{"formula": "CdMgS4Zn2", "sg": "Pm", "case": "point defect Mg(Zn)^× (site 1 of 2), 32-atom cell, μ_i = μ_i(pure element)", "xc": "GGA-PBEsol", "remark": "doubtful: it includes the strain energy of another functional's geometry", "ΔE_f [eV]": -1.4}